At the DD-PBE0 level, BaCdMgTe3 (space group Cmcm) shows a computed lowest direct band-gap energy E_dir of 1.663 eV.